* As2Ni4PSb (Pmm2), (2+2) SL: PBEsol average nearest-neighbor distance around Sb (CN = 6) 2.531 Å